{"formula": "tetragonal HfMgZn", "sg": "P4/nmm", "xc": "BEEF-vdW", "computed energy gap [eV]": 0.00}
{"formula": "TaMoS2Se2", "sg": "Pmc21", "case": "sheet, 2 layers", "xc": "rVV10", "density of states within about 0.2 eV of the Fermi energy [states/eV per atom]": 0.561}
{"formula": "orthorhombic AgAl2SiSr", "sg": "Imm2", "xc": "PET-MAD-S 1.6 (machine-learned potential)", "remark": "without LO-TO splitting", "top zone-centre optical mode [1/cm]": 372}
{"formula": "monoclinic Ge3Si2Sn3", "sg": "Pm", "case": "tin-site aluminum (Al(Sn)) (next to 3 Ge and 1 Sn), substituted fraction x = 1/12", "xc": "PET-MAD-S 1.6 (machine-learned potential)", "substitution energy [eV]": -0.13}